{"compound": "the gas-phase ion-pair formation e⁻ + ZnF2 → ZnF⁺ + F⁻ + e⁻", "method": "B2GP-PLYP-D3(BJ)//ωB97X-D3(BJ)", "remark": "not checked against measurements", "thermochemical reaction threshold ΔE(0 K) [eV]": 11.16}